DFT results

AgNbSe2 in P63mc
functional: r2SCAN+rVV10
remark: the crystal is unstable
energy required to release solid Se: 0.11 eV atom⁻¹

LiBa4AsSe3 in P63/mmc, #194
functional: r²SCAN
energy required to release solid Se: 4.77 eV atom⁻¹
relative mass loss Δm/m0 for the first Se removal step: 27.3 %

LiInSe2 in Pna21
functional: r2SCAN+rVV10
energy required to release solid Se: 1.32 eV atom⁻¹
relative mass loss Δm/m0 for the first Se removal step: 42.4 %